DFT results

Formula  Symmetry  System  Theory  Intramolecular bond distance in adsorbed CO [angstrom]
Al$_4$PdF$_{15}$  C2, monoclinic  (100) slab  DFT (r2SCAN)  1.121
AgY$_3$F$_{10}$  Fm$\bar{3}$m, cubic  (111) slab  DFT (r2SCAN)  1.125
SnNiF$_6$  R$\bar{3}$, rhombohedral  (01$\bar{1}$2) slab  DFT (r2SCAN)  1.120